Simulation summary

PW91 gives ordered PbTi0.5Zr0.5O3 in I4mm a theoretical band gap of 2.21 eV. WC predicts that cesium hexafluorobromate (CsBrF6) in R-3 (uniaxial strain ∥ [0001]: -2.25%) has a theoretical band gap of 4.04 eV. HSE06 predicts that a freestanding sheet of palladium bromide (PdBr2) has a theoretical band gap of 0.00 eV. LDA predicts that Sn4AsF4Cl in Cm has a theoretical band gap of 0.43 eV. PBEsol predicts that W2MoSi6 in C222 (+3% uniaxial strain along [100]) has a theoretical band gap of 0.00 eV. LDA gives Mo2N in I41/amd (-2.4% biaxial strain in the (001) plane) a theoretical band gap of 0.00 eV. Experimentally, unstrained Mo2N (phase not stated) has a band gap of 0 eV (a metal, no gap). r²SCAN gives LuYAl2O6 in P4/mmm (fixed LaYAl2O6 cell) a theoretical band gap of 3.43 eV. PBE0@PBE gives ordered Ga0.5Al0.5BN2 in P-6m2 (P = 1 GPa) a theoretical band gap of 4.40 eV.